Computed values

formula  case  functional  remark  result
thermal ALD of Ni2Si on Ni-terminated δ-Ni2Si(100) (axes b < a < c) from Ni(Me-amd)2, then Si2Cl6, then H2  doses: 10 Pa for 2 s then 100 Pa for 10 s then 100 Pa for 10 s, with 5 s purges, Me-amd: N,N'-dimethylacetamidinate  a mean-field microkinetic model on rev-vdW-DF2 (worse than guessing on published processes)  this model missed its lab check; growth from the precursor alone may be false; the precursor already loosens a ligand as it lands; the model has no sink for the precursor's carbon, so any that stays limits growth; by-products leave only because the model's crowding weakens their binding; unlimited, CVD-like growth from an endless supply of gas, off the film's composition, with solid C favoured  net growth per cycle (GPC) of Ni at 400 °C 130000 atoms/nm²; net growth per cycle (GPC) of Si at 400 °C 2.2 atoms/nm²
a free-standing (111) film of 5 cation layers cut from polar orthorhombic (Pca21) ZrO2  polar axis c, with 4 HF taken up on each face per 46 Å² cell  one-shot HSE06 on r²SCAN+rVV10 orbitals and geometries  not checked against measurements; some molecules are loosely bound and turn easily; sensitive to the arrangement of H  ΔIP vs. bare film (bulk VBM reference, mean of both surfaces) 0.27 eV
amorphous Si₃N₄ with 4.3×10¹⁴ cm⁻² NH₂ and 4.3×10¹⁴ cm⁻² NH  reaction N-H* + Ru(PhEt)(Et-chd) → N-Ru(Et-chd)(PhEt·H)* (Ru(PhEt)(Et-chd) = (1-ethyl-1,4-cyclohexadiene)(ethylbenzene)ruthenium), 1.16 nm² supercell, gas pressure 10 Pa  transition-state theory on ωB97M-V//r²SCAN+rVV10  r2SCAN+rVV10 missed its lab check on sticking probabilities; a lower path may exist; crowded by its periodic images; its edge-sharing tetrahedra may be unusually reactive; one patch of a glass that a learned potential made; the adsorbed and transition states count from slightly different forms of the surface; the product can fall back, so it assumes a further step that takes 1 s; the reference surface relaxed to a lower form; the slab has a lower form; with estimated vibrations  log10(r_net / s⁻¹) per site at 150 °C, competing reactions neglected -17.6; log10(r_net / s⁻¹) per site at 250 °C, competing reactions neglected -16.1; log10(r_net / s⁻¹) per site at 350 °C, competing reactions neglected -16.0; log10(r_net / s⁻¹) per site at 450 °C, competing reactions neglected -16.0
Si  platinum-oxygen pair (Pt_{Si}–Oᵢ), charge -1, spin 1/2, about Cs symmetry, nucleus: Si with 1 Pt at 2.34 Å and 3 Si at 2.34 to 2.36 Å, 2.34 Å from the atom with the most spin, mean of 2 alike  PBEsol on HSE06 geometries  not a gapped ground state in this method; sensitive to the k-mesh; rough, as it's sensitive to the k-mesh; the isotropic part lacks core polarization  ²⁹Si isotropic hyperfine coupling constant -36.4 MHz; ²⁹Si anisotropic hyperfine parameter b (with A∥ = a + 2b) -8.38 MHz
dissociation of adsorbed SiCl₂F₂ into SiCl₂F* and F* on Si-terminated t-WSi₂(112) (tetragonal)  -  RPBE//rev-vdW-DF2  -  transition-state level on the energy profile, with the gas-phase reactant as zero 1.62 eV
(0001)-oriented wurtzite Al₀.₆₇Sc₀.₃₃N between short-circuited titanium-terminated TiN(111) electrodes  8 cation planes thick, ordered alloy with zigzag chains of the rarer cation, at +1% biaxial strain, rock-salt TiN strained to fit the film, abrupt single-domain model  RPBE on r²SCAN+rVV10 geometries  the same calculation in r2SCAN+rVV10 missed its lab check; includes any change in the interface's bonding  change in electron barrier height on polarisation reversal (pointing away from the electrode minus towards it) -0.97 eV
Mo substituting for Si at the coincidence interface of tetragonal MoSi2(110) with β-Si3N4(0001)  one antisite atom per 0.53 nm², matched at 3:1 surface cells, rotated by 29.9°, Si3N4 strained by 3.1% and 2.8%  GGA-PBEsol  the same calculation in r2SCAN missed its lab check; an idealized interface, with no sites tried inside the Si3N4; the fracture surfaces are metastable  Rice–Wang ΔW_sep per antisite atom, antisite on the MoSi₂ fracture surface (negative = embrittling) 0.68 eV
OH-terminated amorphous Al₂O₃ (7.2 OH nm⁻²)  reaction Mo(C6H6)2 → Mo(C6H6)* + C6H6, 1.11 nm² supercell, gas pressure 10 Pa  transition-state theory on rev-vdW-DF2//r²SCAN+rVV10  this method missed its lab check on sticking probabilities; a higher saddle may lie on the way; a lower path may exist; a structure isn't fully relaxed; an upper limit; one patch of a glass that a learned potential made; the slab has a lower form  log10 of the reaction probability per impingement at T = 250 °C -13.8
Si (Fd-3m) with In on 3.12% of the Si sites (1.5×10²¹ cm⁻³)  periodic array of neutral dopants, at the undoped r2SCAN lattice, no spin-orbit coupling  LAK on r²SCAN geometries  not checked against measurements  dopant-induced energy shift of the lowest-lying state split from the valence-band edge -0.801 eV; spectral weight of the lowest sublevel of the split valence band edge 17 %; change in energy with doping of the next-to-lowest level arising from valence band edge splitting 0.338 eV; SW of the 2nd-lowest VBM sublevel 80 %
Ir(CH₂CHCH)(CO)₃ adsorbed on the Al/Ir termination of IrAl(110)  -  rev-vdW-DF2  -  maximum C-O bond length within the adsorbate 1.19 angstrom
the gas-phase dissociative electron attachment e⁻ + SiCl2(PH3) → SiCl2⁻ + PH3  -  PBE0-D3(BJ)//ωB97X-D3(BJ)  not checked against measurements  0 K thermochemical limit for the reaction -0.83 eV
zirconium-doped P6₃mc ZnO with 2.08% substitution on the zinc sublattice (8.8×10²⁰ dopant atoms/cm³)  neutral dopants arranged periodically, cell fixed to the undoped r2SCAN cell  r²SCAN  not checked against measurements  mean linear strain ε_lin if the fixed-cell constraint were released 0.422 %; lattice strain parallel to c on releasing the cell constraint 0.381 %; fractional change in lattice spacing normal to c if the supercell were relaxed 0.443 %; lattice strain Δa/a_0 normalised by the number of dopant atoms per unit volume 4.79 Å3; calculated ΔE_g from dopant-induced strain only -0.018 eV
gas-phase reaction Zr(SH)4 → Zr(SH)3 + SH  -  a collision-limit estimate on PBE0-D3(BJ)  not checked against measurements  common logarithm of an upper bound on the high-pressure-limit rate constant in s⁻¹ at 200 °C -22.3; common logarithm of an upper bound on the high-pressure-limit rate constant in s⁻¹ at 300 °C -15.2; common logarithm of an upper bound on the high-pressure-limit rate constant in s⁻¹ at 400 °C -10.2
GaAs  zinc interstitial (Znᵢ), minimum-energy geometry along the jump path  GGA-PBEsol  the same calculation in r2SCAN missed its lab check  Ω_rel for q = +2 with E_F at the valence-band maximum 18.8 Å3; V_rel (q = +2, E_F = CBM) 53.1 Å3
gas-phase DEA reaction Si(SiH₃)F + e⁻ → Si(SiH₃)⁻ + F  -  ωB97M-V//ωB97X-D3(BJ)  not checked against measurements  0 K thermochemical limit for the reaction 4.39 eV
bare W(110)  reaction Mo(C6H6)2 → C12H11Mo* + H* (by C-H scission) at a full inhibitor layer of butanethiol (bound by BuSH → C4H9* + S* + ½ H2; 2.7 per nm²), less one molecule per cell,, 1.48 nm² cell, gas at 10 Pa  transition-state theory on optB88-vdW//r²SCAN+rVV10  not checked against measurements; a higher saddle may lie on the way; a spectator ligand has slipped on or left its metal; an unconfirmed saddle; other bonds change too; the inhibitors move aside, over an unknown barrier; with estimated vibrations  base-10 logarithm of the reverse rate coefficient in s⁻¹ at 250 °C 6.2
I-doped β-Ga₂O₃ (C2/m, 2.78% of O sites substituted, 1.6×10²¹ cm⁻³)  periodic array of neutral dopants, site beside 3 Ga (1 of them tetrahedral), at the undoped r2SCAN lattice, no spin-orbit coupling  HSE06 on r²SCAN geometries  not checked against measurements; forms that distort the whole host were lower  number of conduction-band electrons per donor 1
rhodium–rhenium neutral-atom pair in isolation  CM-frame energies, classical scattering off the repulsive wall of the lowest electronic state found  scalar-relativistic LDA  not checked against measurements  transport cross section at 100 eV 4.74 Å²; transport cross section at 300 eV 3.26 Å²; transport cross section at 1000 eV 1.97 Å²; transport cross section at 3000 eV 1.11 Å²
gas-phase dissociative electron attachment e⁻ + ZnMe(SMe) → ZnMe + SMe⁻  -  ωB97M-V//ωB97X-D3(BJ)  not checked against measurements  0 K thermochemical limit for the reaction 1.59 eV
ZnO  scandium incorporated on the zinc sublattice (Sc_{Zn}), +1 charge state, 1 × 10²⁰ defects per cm³, excluding scattering by free carriers, isotropic average  r²SCAN + T-matrix and Boltzmann transport  this method missed its lab check on dopants that give free carriers; the defect's scattering is probably a little low  lattice thermal conductivity κ_L at 200 K 65.2 W/m-K; lattice thermal conductivity κ_L at 400 K 29.5 W/m-K; lattice thermal conductivity κ_L at 600 K 18.3 W/m-K
Mg and Hf co-doped wurtzite GaN (4.17% and 4.17% of cation sites, respectively)  σ = 0, monodomain, single SQS configuration, Ga₄₄Mg₂Hf₂N₄₈  r²SCAN  not checked against measurements  piezoelectric constant e33 0.87 C m⁻²; piezoelectric constant e31 -0.42 C m⁻²; piezoelectric constant e15 -0.28 C m⁻²; piezoelectric modulus e31,f of a laterally clamped film -0.67 C m⁻²
gaseous MnF2⁺  quintet, cation of: manganese difluoride  ωB97X-D3(BJ)  -  vibrational zero-point energy 0.115 eV
gas-phase DEA reaction SiHFClI + e⁻ → SiHFI⁻ + Cl  -  PBE0-D3(BJ)//ωB97X-D3(BJ)  not checked against measurements  0 K thermochemical limit for the reaction 2.37 eV
adlayer of Cp on Si-terminated hexagonal MoSi2(10-11)  lateral cell area: 1.07 nm²  rev-vdW-DF2  -  surface work function at 0.9 adsorbates/nm² 4.23 eV; mean net charge per adsorbate from Bader analysis, coverage 0.9 per nm² -0.59 e; surface work function at 1.9 adsorbates/nm² 3.94 eV; mean net charge per adsorbate from Bader analysis, coverage 1.9 per nm² -0.59 e; surface work function at 2.8 adsorbates/nm² 3.92 eV; mean net charge per adsorbate from Bader analysis, coverage 2.8 per nm² -1.25 e